Simulation summary

When MoTiPb2O6 (#225) (on the lattice of Ba2TiMoO6) is calculated with LDA, the density of states within about 0.2 eV of the Fermi energy is 0.424 states/eV per atom. We ran LDA (VWN) on bcc Ag (remark: doubtful) and found that its density of states within about 0.2 eV of the Fermi energy is 0.279 states/eV per atom.